At the DD-PBE0 on HSE06 geometries level, Zn on Al's site next to a vacancy of N in wurtzite AlN (P63mc) (charge +1, spin 1/2, about Cs symmetry, nucleus: Zn with 3 N at 1.95 to 1.97 Å, part of the defect, 3.38 Å from the atom with the most spin) (remark: the isotropic part lacks core polarization) shows an isotropic hyperfine coupling constant of ⁶⁷Zn of -0.12 MHz and an axial hyperfine parameter b(⁶⁷Zn) (where A∥ = a + 2b) of 4.89 MHz.
According to DD-PBE0 on HSE06 geometries, a Cu dopant on a Zn site adjacent to interstitial Li (Cu_Zn–Li_i) in wurtzite zinc(II) oxide (charge +1, spin 1/2, about C1 symmetry, nucleus: Zn with 4 O at 1.90 to 2.03 Å and 1 Li at 2.42 Å, 3.49 Å from the atom with the most spin) (remark: the isotropic part lacks core polarization) has an isotropic hyperfine coupling constant of ⁶⁷Zn of -2.16 MHz and an axial hyperfine parameter b(⁶⁷Zn) (where A∥ = a + 2b) of -0.16 MHz.
At the r2SCAN on HSE06 geometries level, Rh on Ga's site in InGaZnO4 (P2/m) (Ga and Zn ordered in rows, charge 0, spin 1, about Cs symmetry, nucleus: Zn with 4 O at 1.97 to 1.99 Å, 3.36 Å from the atom with the most spin, mean of 2 alike) (remark: the isotropic part lacks core polarization) shows an isotropic hyperfine coupling constant of ⁶⁷Zn of 2.67 MHz and an axial hyperfine parameter b(⁶⁷Zn) (where A∥ = a + 2b) of 0.67 MHz.
At the DD-PBE0 on HSE06 geometries level, In on Ga's site next to Zn on Ga's site in wurtzite GaN (P63mc) (charge 0, spin 1/2, about Cs symmetry, nucleus: Zn with 4 N at 1.98 to 2.13 Å, part of the defect, 2.13 Å from the atom with the most spin) (remark: the isotropic part lacks core polarization) shows an isotropic hyperfine coupling constant of ⁶⁷Zn of -44.6 MHz and an axial hyperfine parameter b(⁶⁷Zn) (where A∥ = a + 2b) of 7.03 MHz.
According to DD-PBE0 on HSE06 geometries, N on O's site next to Zn on In's site in bixbyite In2O3 (Ia-3) (charge +3, spin 1/2, on the In site with 6 O at a mean 2.19 Å, about C1 symmetry, nucleus: Zn with 1 N at 1.93 Å and 3 O at 1.93 to 1.95 Å, part of the defect, 1.93 Å from the atom with the most spin) (remark: the isotropic part lacks core polarization) has an isotropic hyperfine coupling constant of ⁶⁷Zn of 15.6 MHz and an axial hyperfine parameter b(⁶⁷Zn) (where A∥ = a + 2b) of 4.96 MHz.
According to PBEsol on HSE06 geometries, a Zn dopant on an Al site adjacent to interstitial H (Zn_Al–H_i) in alpha-aluminum oxide (charge +2, spin 1, about C1 symmetry, nucleus: Zn with 3 O at 1.86 to 1.89 Å, part of the defect, 3.12 Å from the atom with the most spin) (remark: the isotropic part lacks core polarization) has an isotropic hyperfine coupling constant of ⁶⁷Zn of 0.23 MHz and an axial hyperfine parameter b(⁶⁷Zn) (where A∥ = a + 2b) of -0.14 MHz.
According to DD-PBE0 on HSE06 geometries, a Zn dopant on a Sn site (ZnSn) in rutile stannic oxide (P42/mnm) (charge +2, spin 2, about C2v symmetry, nucleus: Zn with 4 O at 1.93 to 2.08 Å, part of the defect, 2.33 Å from the atom with the most spin) (remark: a lower, rearranged state exists; the isotropic part lacks core polarization) has an isotropic hyperfine coupling constant of ⁶⁷Zn of -9.10 MHz and an axial hyperfine parameter b(⁶⁷Zn) (where A∥ = a + 2b) of 0.77 MHz.
According to PBEsol on HSE06 geometries, S on Si's site next to Zn on Si's site in diamond cubic Si (Fd-3m) (charge +1, spin 1/2, about Cs symmetry, nucleus: Zn with 3 Si at 2.34 to 2.41 Å and 1 S at 2.59 Å, part of the defect, 2.41 Å from the atom with the most spin) (remark: probably depends on the cell's size; the isotropic part lacks core polarization) has an isotropic hyperfine coupling constant of ⁶⁷Zn of -5.43 MHz and an axial hyperfine parameter b(⁶⁷Zn) (where A∥ = a + 2b) of 6.31 MHz.